Simulation summary

formula  space group  theory  colour CIELAB (L*)  colour CIELAB (a*)  colour CIELAB (b*)  colour CIELAB (C*)
La3Ge3Si  Imm2  r2SCAN meta-GGA  71  4  -1  4
Zr2InBi2  P4/mbm  r2SCAN+rVV10  76  3  -1  3
CoPt3  R-3m  r2SCAN meta-GGA  87  2  3  4
Ca2ScAu4Ga3  P-4m2  r2SCAN meta-GGA  82  0.00  1  1
TiPd5Pt6  Immm  r2SCAN meta-GGA  87  0.00  2  2
ordered Hf0.5Zr0.5AuGe2  P4mm  r2SCAN meta-GGA  81  1  0.00  1
Mg8AgAl2  Immm  r2SCAN meta-GGA  92  0.00  -2  2
Zr2GaTe  Cmcm  r2SCAN+rVV10  70  1  1  2
NiPt2Zn  Cmmm  r2SCAN meta-GGA  82  1  0.00  1
YSb2  C2/m  r2SCAN+rVV10  72  4  -1  4
Sc2ZrRh3  P4/mmm  r2SCAN meta-GGA  71  6  13  14
Sc3Ni7Al2  R-3m  r2SCAN meta-GGA  80  2  4  5
YTi2Pt2  I4/mmm  r2SCAN meta-GGA  76  -1  6  6
Sc4NiGe8  Pmm2  r2SCAN meta-GGA  78  1  0.00  1
La5In2Si  Pbam  r2SCAN meta-GGA  79  0.00  3  3
BaPdAuGe2  P4/nmm  r2SCAN meta-GGA  81  -3  13  13
Ti2WZn  P4/mmm  r2SCAN meta-GGA  81  -1  -1  2
Ce2TaMoN6  P2_1/c  r2SCAN meta-GGA  72  -1  4  4
YHf2P3  P-3m1  r2SCAN meta-GGA  62  1  -5  6
Sr2ScPt4Sn3  P-4m2  r2SCAN meta-GGA  74  -4  4  6
LaAg3Ga3  P21/m  r2SCAN meta-GGA  81  0.00  2  2
PdAgZn2  P4/mmm  r2SCAN meta-GGA  92  -3  29  29
Ca2Pt3AgAl4  P-4m2  r2SCAN meta-GGA  86  2  5  5
GdB4  P4/mbm  r2SCAN meta-GGA  66  2  7  7